When neutral Sr$_\text{i}$ in monoclinic SrY$_2$Ag$_2$Al$_7$ (C2/m) (36-atom host supercell, chemical potentials taken from the elemental phases) is calculated with r²SCAN, the ΔE$_f$ is 4.44 eV.
We ran r²SCAN on a neutral Hf-on-Fe antisite (16-fold site) in HfFe5 (F-43m) (24-atom cell, Fe-rich) and found that its ΔE$_f$ is 0.25 eV.
We ran r²SCAN on neutral Cu$_\text{Pd}$ (next to 6 Cu, 3 In and 3 Pd) in monoclinic Pd$_4$Cu$_3$In$_2$ (C2/m) (36-atom host supercell, chemical potentials taken from the elemental phases) and found that its ΔE$_f$ is 0.68 eV.
When a neutral Ag vacancy (8-fold site) in Ca2Ag3Ga4Al (P-4m2) (30-atom cell, from the pure elements) is calculated with PBEsol, the ΔE$_f$ is 1.35 eV.
We ran HSE06 on neutral Va$_\text{F}$ in tetragonal Ba$_2$F$_2$BrI (P4mm) (24-atom host supercell, chemical potentials taken from the elemental phases) (remark: doubtful: it includes the strain energy of another functional's geometry) and found that its ΔE$_f$ is 6.37 eV.
We ran r2SCAN+rVV10 on neutral Va$_\text{Cl}$ in rorisite (CaFCl) (P4/nmm) ((001) biaxial strain ε = +1.2%, 24-atom cell, relative to the pure elements) and found that its ΔE$_f$ is 5.08 eV.
When neutral Se$_\text{Si}$ in monoclinic Ba$_2$SiSe$_5$ (Cm) (32-atom host supercell, chemical potentials taken from the elemental phases) is calculated with r²SCAN (remark: doubtful: the cell, or its vacuum, may be too small for this result), the ΔE$_f$ is 2.85 eV.
We ran rVV10 on neutral Li$_\text{Os}$ in monoclinic LiOsCl$_6$ (C2/m) (32-atom host supercell, chemical potentials taken from the elemental phases) and found that its ΔE$_f$ is 1.68 eV.
When neutral Va$_\text{N}$ in orthorhombic MgLaNO (Pmc2$_1$) (32-atom host supercell, chemical potentials taken from the elemental phases) is calculated with vdW-DF2 (remark: doubtful: it includes the strain energy of another functional's geometry), the ΔE$_f$ is 3.01 eV.
When neutral Ge$_\text{Se}$ in tetragonal Tl$_2$CdGeSe$_4$ (I-42m) (32-atom host supercell, chemical potentials taken from the elemental phases) is calculated with r²SCAN, the ΔE$_f$ is 2.94 eV.
When neutral O$_\text{i}$ in orthorhombic Ta$_5$WMo$_6$ (Immm) (24-atom host supercell, chemical potentials taken from the elemental phases) is calculated with PBEsol, the ΔE$_f$ is -1.08 eV.
When neutral Sr$_\text{Ba}$ in trigonal Ba$_2$Sr$_7$ (P-31m) (Ba-rich environment, 27 atoms per supercell) is calculated with PBEsol+D3 (remark: doubtful: it includes the strain energy of another functional's geometry), the ΔE$_f$ is -0.22 eV.
When neutral Va$_\text{Mg}$ in tetragonal Mg$_2$NiIn$_8$ (P4/mmm) (33-atom host supercell, chemical potentials taken from the elemental phases) is calculated with PET-OMat-S (machine-learned potential), the ΔE$_f$ is 0.21 eV.
We ran LDA on neutral Va$_\text{Sn}$ (next to 2 S and 4 Se) in monoclinic Sn$_4$S$_3$Se$_3$Te$_2$ (Pm) (24-atom host supercell, chemical potentials taken from the elemental phases) (remark: doubtful: it includes the strain energy of another functional's geometry) and found that its ΔE$_f$ is 3.38 eV.
When neutral Ge$_\text{i}$ in filled skutterudite LaPt$_4$Ge$_{12}$ (34-atom host supercell, chemical potentials taken from the elemental phases) is calculated with MACE-MPA-0 (machine-learned potential), the ΔE$_f$ is 1.74 eV.
We ran r²SCAN on a neutral Hf-on-Ga antisite in Hf3Ti7Ga3Sb3 (P-62m) (32-atom cell, from the pure elements) and found that its ΔE$_f$ is 2.59 eV.
We ran PBEsol on neutral Va$_\text{Ta}$ in orthorhombic TaCuGe (Pnma) (24-atom host supercell, chemical potentials taken from the elemental phases) and found that its ΔE$_f$ is 1.72 eV.
When a neutral Ga-on-Sn antisite in MgGaSnN3 (Cc) (36-atom cell, from the pure elements) is calculated with PET-OMat-S (machine-learned potential), the ΔE$_f$ is -0.14 eV.
We ran PBEsol on neutral Va$_\text{O}$ (3-fold site) in monoclinic K$_3$AlO$_3$ (C2/m) (28-atom host supercell, chemical potentials taken from the elemental phases) and found that its ΔE$_f$ is 5.93 eV.
We ran PBEsol on neutral Va$_\text{Sr}$ (site 5 of 7) in tetragonal BaSr$_{15}$ (P4/mmm) (Sr-rich environment, 32 atoms per supercell) and found that its ΔE$_f$ is 1.09 eV.
We ran HSE06 on neutral O$_\text{i}$ in monoclinic PbSiO$_3$ (P2/c) (60-atom host supercell, chemical potentials taken from the elemental phases) (remark: doubtful: it includes the strain energy of another functional's geometry) and found that its ΔE$_f$ is 1.76 eV.
We ran LDA on neutral Va$_\text{Se}$ (site 2 of 9) in triclinic Hf$_4$TaSSe$_9$ (P1) (30-atom host supercell, chemical potentials taken from the elemental phases) (remark: doubtful: it includes the strain energy of another functional's geometry) and found that its ΔE$_f$ is 3.22 eV.
When neutral Va$_\text{Ga}$ (site 2 of 3) in tetragonal ZnGa$_8$Al$_2$ (P4/mmm) (33-atom host supercell, chemical potentials taken from the elemental phases) is calculated with r2SCAN+SOC (remark: doubtful: it includes the strain energy of another functional's geometry), the ΔE$_f$ is 0.05 eV.
We ran r²SCAN on neutral Ba$_\text{i}$ in orthorhombic BaPd$_2$Ga (Pmmn) (32-atom host supercell, chemical potentials taken from the elemental phases) and found that its ΔE$_f$ is 1.84 eV.